DFT results

Calculations on Mg3 S2 Te3 Zn2 [Imm2] with r²SCAN yield a mass density of 3.977 g/cm^3, an average nearest-neighbor distance of 2.565 Å, an a-axis lattice constant of 4.274 Å, a b lattice parameter of 4.277 Å, a unit-cell edge length c of 29.72 Å and an average Mg-site bond length (4 nearest neighbors) of 2.667 Å.